formula, symmetry, method, remark, result
NaMn(SO4)2, #12, r2SCAN+U, -, ⟨μ_spin(Mn)⟩ including induced moments 4 μ_B
LiMnP2O7, #5, r2SCAN+U, -, ⟨μ_spin(Mn)⟩ including induced moments 4 μ_B
FeNiGa2, #123, r²SCAN, -, ⟨μ_spin(Fe)⟩ including induced moments 2.32 μ_B
Ra2MoF8, #12, r2SCAN+U, -, ⟨μ_spin(Mo)⟩ including induced moments 2 μ_B
CuPtO2, #53, r2SCAN+U, -, ⟨μ_spin(Cu)⟩ including induced moments 1 μ_B
MgSnVF6, #163, r2SCAN+U, -, ⟨μ_spin(V)⟩ including induced moments 3 μ_B
K2MnHf2Te6, #12, r2SCAN+rVV10, -, ⟨μ_spin(Mn)⟩ including induced moments 5 μ_B
KSrRhO3, #12, r²SCAN, -, ⟨μ_spin(Rh)⟩ including induced moments 1.97 μ_B
KV(SO4)2, R-3, r2SCAN+U, -, ⟨μ_spin(V)⟩ including induced moments 2 μ_B
NiSeO4·H2O, C2/c, r2SCAN+U, -, ⟨μ_spin(Ni)⟩ including induced moments 2 μ_B
Ca3ReO6, P21/c, r²SCAN, -, ⟨μ_spin(Re)⟩ including induced moments 1 μ_B
Hg2MnCl6, #12, r2SCAN+U+rVV10, -, ⟨μ_spin(Mn)⟩ including induced moments 5 μ_B
VMn, #221, r²SCAN, "may be wrong, to judge by measurements", ⟨μ_spin(V)⟩ including induced moments 2.32 μ_B; ⟨μ_spin(Mn)⟩ including induced moments 2.54 μ_B
NH4MnAs3S6, R3, r²SCAN, -, ⟨μ_spin(Mn)⟩ including induced moments 5 μ_B
MoCr2Si, #131, r²SCAN, "With all its spins parallel, the crystal lies 73 meV per spin above this order in r2SCAN, which is far less than in the model. So its spins don't follow the model, and none of these values can be relied on", ⟨μ_spin(Cr)⟩ including induced moments 1.63 μ_B
Na2RuOsO6, #14, r²SCAN, -, ⟨μ_spin(Ru)⟩ including induced moments 2.02 μ_B; ⟨μ_spin(Os)⟩ including induced moments 2.02 μ_B
Mg2RhIrO8, #65, r²SCAN, -, ⟨μ_spin(Rh)⟩ including induced moments 1.99 μ_B
NiIrAu, P4/nmm, r²SCAN, -, ⟨μ_spin(Ni)⟩ including induced moments 0.67 μ_B; ⟨μ_spin(Ir)⟩ including induced moments 0.33 μ_B
Sr2EuAsCl3, #123, r2SCAN+U, -, ⟨μ_spin(Eu)⟩ including induced moments 6.98 μ_B
BeMnSe2, #122, r²SCAN, -, ⟨μ_spin(Mn)⟩ including induced moments 4.87 μ_B
Na4IrO5, #2, r²SCAN, -, ⟨μ_spin(Ir)⟩ including induced moments 2.87 μ_B
Ba3SrIr2O9, #164, r²SCAN, -, ⟨μ_spin(Ir)⟩ including induced moments 1.99 μ_B
Mo(S2O5)(SO4), #9, r2SCAN+U, -, ⟨μ_spin(Mo)⟩ including induced moments 2 μ_B
Zn2RhF8, C2/m, r²SCAN, -, ⟨μ_spin(Rh)⟩ including induced moments 1 μ_B
Ni3VTe2Se2, #35, r²SCAN, -, ⟨μ_spin(V)⟩ including induced moments 2.51 μ_B
Tl3Cr2Cl7, #139, r²SCAN, -, ⟨μ_spin(Cr)⟩ including induced moments 4 μ_B
copper selenite, #12, r2SCAN+U+rVV10, -, ⟨μ_spin(Cu)⟩ including induced moments 1 μ_B
Ca2NiRuO6, #12, r²SCAN, -, ⟨μ_spin(Ni)⟩ including induced moments 1.77 μ_B; ⟨μ_spin(Ru)⟩ including induced moments 2.21 μ_B
RbAgPdF5, #74, r²SCAN, -, ⟨μ_spin(Ag)⟩ including induced moments 1 μ_B
LiCa3OsO6, #167, r²SCAN, -, ⟨μ_spin(Os)⟩ including induced moments 2.89 μ_B
PdF2-type NiF2, Pa-3, r2SCAN+U, -, ⟨μ_spin(Ni)⟩ including induced moments 2 μ_B
KMnF6, P-1, r2SCAN+U, -, ⟨μ_spin(Mn)⟩ including induced moments 2 μ_B